Calculated properties

r2SCAN meta-GGA gives NaNpPd2P2 (P-3m1) a normalized first moment of the occupied P 3p projected density of states about EF of -3.17 eV.
r2SCAN meta-GGA predicts that monoclinic Ga₈Pd₂Ir (C2/m) has a nearest-neighbour spacing d(Ga–Ga) of 2.45 Å, a shortest Ir–Ga distance of 2.49 Å and a shortest Pd–Ga distance of 2.63 Å.